Simulation summary

Formula; System; Functional; Remark; Result
clean, distorted cubic TaN(100) surface; "surface N atom (bonded to 2 Ta, and to C of the adsorbate; 0.7 Å above the adsorbate-free surface's top heavy atom) beside intact adsorbed CO2, coverage 0.65 per nm²"; RPBE ΔSCF on r2SCAN+rVV10 geometries; "its lab check passed, but had no case like this; the thin slab distorts; the surface is metastable, as it has a lower form; the slab is probably too thin, so it may be 0.4 eV off; a bond of the surface opens"; "N 1s BE (vs. EF, one-point calibration to experiment) 397.14 eV; EB(N 1s) − EB(substrate N 1s) -1.31 eV"
hydroxylated monoclinic HfO2(-111), with 2.3 terminal OH and 2.3 bridging OH per nm²; "N atom (in C8H24N4Ta; bonded to 2 C and Ta, and to Hf of the surface) of the adsorbed product of the step O-H* + Ta(NMe2)5 → O-Ta(NMe2)4* + HNMe2, coverage 0.76 per nm²"; r2SCAN ΔSCF on r2SCAN+rVV10 geometries; "its lab check passed, but had no case like this; the product may have lower forms"; EB(N 1s) (adsorbate-free surface E_vac = 0, calibrated to one experimental line) 402.80 eV
α-cristobalite SiO2 (101) with silanol number αOH = 4.9 nm⁻² (single silanols); "N atom (in a molecule with no bond to the surface; bonded to H and 2 C; accepting an H bond from O, donating an H bond to O) of intact adsorbed HNEtMe, coverage 0.61 per nm²"; r2SCAN ΔSCF on r2SCAN+rVV10 geometries; "its lab check passed, but had no case like this; at best metastable, as a reacted form is lower"; EB(N 1s) (adsorbate-free surface E_vac = 0, calibrated to one experimental line) 405.43 eV
Cu(110) (clean surface); "N atom (in NH2; bonded to 2 H, and to 2 Cu of the surface; one of 2 alike) of the adsorbed product of the step N2H4 → NH2* + NH2* (N2H4 dissociates at its N-N bond), coverage 0.93 per nm²"; RPBE ΔSCF on r2SCAN+rVV10 geometries; the product may have lower forms; N 1s BE (vs. EF, one-point calibration to experiment) 397.74 eV
bare C54-TiSi2(001); N atom (bonded to 2 C and Ta) of intact adsorbed Ta(NtBu)(NEt2)3, coverage 0.64 per nm²; PBEsol ΔSCF on r2SCAN+rVV10 geometries; "its lab check passed, but had no case like this; the thin slab distorts; the surface is metastable, as it has a lower form; partly dissociated, with a bond stretched by over 18%; at best metastable, as a reacted form is lower; a bond of the surface opens; a charge-transfer final state, so the main line may lie higher"; N 1s BE (vs. EF, one-point calibration to experiment) 398.16 eV
Rh(111) (clean surface); "N atom (bonded to 2 C and Al, and to Rh of the surface; one of 3 alike) of intact adsorbed Al(NMe2)3, coverage 1.01 per nm²"; RPBE ΔSCF on r2SCAN+rVV10 geometries; its lab check passed, but had no case like this; N 1s BE (vs. EF, one-point calibration to experiment) 398.61 eV
bare In0.5Ga0.5As(110); N atom (bonded to 2 C and Si, and to In of the surface) of intact adsorbed SiMe2(NMe2)2, coverage 0.69 per nm²; r2SCAN ΔSCF on r2SCAN+rVV10 geometries; "its lab check passed, but had no case like this; the alloy is an ordered stand-in"; EB(N 1s) (adsorbate-free surface E_vac = 0, calibrated to one experimental line) 404.00 eV
hydroxylated cubic bixbyite In2O3(111) (3.4 bridging OH/nm²); "N atom (in C4H13N2Si; bonded to 2 C and Si) of the adsorbed product of the step O-H* + SiH(NMe2)3 → O-SiH(NMe2)2* + HNMe2, coverage 0.56 per nm²"; r2SCAN ΔSCF on r2SCAN+rVV10 geometries; "its lab check passed, but had no case like this; the product may have lower forms"; EB(N 1s) (adsorbate-free surface E_vac = 0, calibrated to one experimental line) 403.19 eV
bare GaAs (110) substrate; "N atom (bonded to 2 C and Ta; one of 4 alike) of intact adsorbed Ta(NMe2)5, coverage 0.74 per nm²"; r2SCAN ΔSCF on r2SCAN+rVV10 geometries; its lab check passed, but had no case like this; EB(N 1s) (adsorbate-free surface E_vac = 0, calibrated to one experimental line) 402.86 eV
amorphous Al2O3 between TaN(001) electrodes with 4.8 more O per nm²; "N atom (bonded to 4 Ta at 2.06 to 2.38 Å and 1 La at 2.48 Å; bonded to the added La; in the electrode's outer plane) at La on Ta's site (0.8 Å outside the electrode's outer plane) in a stack"; LAK ΔSCF on r2SCAN geometries; "atoms' shifts narrowly missed their lab check; one small model of the interface; the stack has a lower, rebuilt form; includes a wider rearrangement of the stack; atoms move off their sites"; "Fermi-level-referenced N 1s binding energy (calibrated with one measured line) 396.92 eV; shift in the nitrogen 1s binding energy from its average in the interior of the electrode in the structure without the defect -1.18 eV"
clean NiSi(010) (Pnma setting, b the shortest axis); "N atom (bonded to 2 C and Zr; one of 2 alike) of intact adsorbed Zr(NMe2)4, coverage 0.44 per nm²"; RPBE ΔSCF on r2SCAN+rVV10 geometries; "its lab check passed, but had no case like this; the thin slab distorts; the surface is metastable, as it has a lower form; partly dissociated, with a bond stretched by over 18%"; N 1s BE (vs. EF, one-point calibration to experiment) 398.00 eV
bare β-Si3N4(10-10); "surface N atom (bonded to 3 Si; 2.0 Å below the adsorbate-free surface's top heavy atom; N-Si 1.72 to 1.75 Å) beside reacted InMe3 (split into CH3In (on N) and 2 × CH3 (on Si)), coverage 0.76 per nm²"; HSE06 ΔSCF on r2SCAN+rVV10 geometries; "its lab check passed, but had no case like this; other products may be lower"; "EB(N 1s) (adsorbate-free surface E_vac = 0, calibrated to one experimental line) 402.83 eV; EB(N 1s) − EB(substrate N 1s) -0.76 eV"
Ru(0001) with one fcc-bound H atom per top-layer Ru atom; "N atom (bonded to 2 C and Al, and to Ru of the surface; one of 2 alike) of intact adsorbed Al(NMe2)3, coverage 0.99 per nm²"; RPBE ΔSCF on r2SCAN+rVV10 geometries; "its lab check passed, but had no case like this; a bond of the surface opens"; N 1s BE (vs. EF, one-point calibration to experiment) 397.77 eV
Ir(111) (clean surface); "N atom (in C2H6N; bonded to 2 C, and to Ir of the surface) of the adsorbed product of the step Ta(NMe2)5 → Ta(NMe2)4* + NMe2*, coverage 0.98 per nm²"; PBEsol ΔSCF on r2SCAN+rVV10 geometries; "its lab check passed, but had no case like this; the product may have lower forms"; N 1s BE (vs. EF, one-point calibration to experiment) 397.76 eV
TiN(111)/orthorhombic Hf0.5Zr0.5O2/TiN(111) stack with 5.6 additional O atoms per nm²; "N atom (bonded to 3 Ti at 2.07 to 2.24 Å and 2 Hf at 2.09 to 2.23 Å; 0.0 Å from the defect's centre; 1.5 Å outside the electrode's outer plane that the polarization points towards) at an O vacancy (1.5 Å outside the electrode's outer plane that the polarization points towards) in a stack"; LAK ΔSCF on r2SCAN geometries; "atoms' shifts narrowly missed their lab check; one small model of the interface; the oxide has a head-to-head domain wall; includes a wider rearrangement of the stack; atoms move off their sites"; "Fermi-level-referenced N 1s binding energy (calibrated with one measured line) 397.13 eV; shift in the nitrogen 1s binding energy from its average in the interior of the electrode in the structure without the defect 0.23 eV"